* Al substituting for Ta at the (11-22) twin boundary in WC-type TaN, one solute atom per 0.84 nm²: r2SCAN (remark: not checked against measurements; the solute relaxes over 1 Å off that site) impurity segregation energy at the most favourable site with respect to a substitutional lattice site in bulk TaN (negative = exothermic) -1.72 eV